With r2SCAN, we obtain for V₅W₃ (space group Cmmm, no. 65) a volume of 14.2 Å³ per atom. With r2SCAN, we obtain for alpha-calcium borohydride (space group Fddd, no. 70) a volume of 9.5 Å³ per atom. Calculations on a random alloy of MoSe0.222S1.778 (space group P63/mmc) with r2SCAN+rVV10 yield a volume of 18.4 Å³ per atom. Calculations on a random substitutional alloy of GeₓFe₁₋ₓSe₂ (x = 0.875) (space group I4̄2d, no. 122) with r2SCAN+rVV10 yield a volume of 26.4 Å³ per atom. Calculations on a random substitutional alloy of (GaₓCo₁₋ₓ)₂O₃ (x = 0.75) (space group C2/m, no. 12) with r2SCAN yield a volume of 10.3 Å³ per atom. Calculations on VWO4 (space group Cmmm) with r2SCAN yield a volume of 10.7 Å³ per atom. Calculations on a random substitutional alloy of NiₓMg₁₋ₓTiO₃ (x = 0.5) (space group R3̄, no. 148) with r2SCAN+U yield a volume of 10.2 Å³ per atom. With r2SCAN+rVV10, we obtain for Ta₃TeIBr₆ (space group P3m1, no. 156) a volume of 27.9 Å³ per atom. Calculations on ordered CdTe₀.₂₅Se₀.₇₅ (space group R3m, no. 160) with r2SCAN+rVV10 yield a volume of 29.9 Å³ per atom. With r2SCAN, we obtain for a random substitutional alloy of LaₓY₁₋ₓScO₃ (x = 0.625) (space group Pnma, no. 62) a volume of 12.9 Å³ per atom. With r2SCAN+rVV10, we obtain for CrTeI (space group Pmmn, no. 59) a volume of 30.1 Å³ per atom. Calculations on a random substitutional alloy of GaTe₁₋ₓSₓ (x = 0.886) (space group P6₃/mmc, no. 194) with r2SCAN+rVV10 (remark: The cell didn't keep the structure that is given, since the atoms of one kind of site moved 0.13 Å together, so its values are those of a distorted form) yield a volume of 22.8 Å³ per atom.